SiClN(CH₃)₂* → N(CH₃)₂* + SiCl* on Ni-terminated δ-Ni₂Si(100) (b < a < c) by r²SCAN+rVV10//rev-vdW-DF2 (remark: not checked against measurements) -> reaction energy (each species adsorbed separately) 0.55 eV
methylated amorphous SiO₂ with 2.8 Si-CH₃/nm² and 1.4 OH/nm² (model of SiOCH), reaction [C4H9O3P]H* + MoCl5 → [C4H9O3P]MoCl4* + HCl at a full inhibitor layer of butylphosphonic acid (bound by BuPO3H2 + OH* → PC4H10O3* + H2O; 0.7 per nm²), surface cell area 1.45 nm² by r²SCAN+rVV10 (remark: not checked against measurements; a chelated product may be lower; one patch of a glass that a learned potential made; the slab may have a lower form) -> reaction energy (from the separated reactants to the adsorbed products) -0.53 eV, reaction energy (from the separated reactants to the separated products) 0.02 eV